{"formula": "Pb5S4Te", "sg": "Immm", "case": "neutral Pb vacancy (site 1 of 3), 30-atom cell, from the pure elements", "xc": "HSE06", "remark": "doubtful: it includes the strain energy of another functional's geometry", "defect formation enthalpy ΔHf [eV]": 2.40}
{"formula": "Ca3Y3AgS8", "sg": "R-3m", "case": "neutral Y vacancy, 30-atom cell, from the pure elements", "xc": "LDA", "remark": "doubtful: it includes the strain energy of another functional's geometry", "defect formation enthalpy ΔHf [eV]": 5.67}
{"formula": "Hf2NbVN4", "sg": "Cm", "case": "neutral V vacancy, 32-atom cell, from the pure elements", "xc": "OFR2", "remark": "doubtful: it includes the strain energy of another functional's geometry", "defect formation enthalpy ΔHf [eV]": 0.89}
{"formula": "Nb₂GaC", "sg": "No. 166", "case": "neutral Vac_Nb, pure-element reservoirs, 28-atom supercell", "xc": "PET-OMat-S (machine-learned potential)", "defect formation enthalpy ΔHf [eV]": 2.89}